DFT results

[rev-vdW-DF2] OH-terminated α-cristobalite SiO2(101) with 4.9 single Si-OH groups per nm², band of the umbrella of CH3 bonded to Si (3 modes per cell) at the reacting site before the step O-SiMe3* + WF6 → O-WF5* + SiMe3F (earlier: SiMe3(NMe2) binds at O-H and loses NMe2 as HNMe2), 1.6 nm² cell (remark: not checked against measurements): I_IR per cell (E ⊥ surface) = 17 km/mol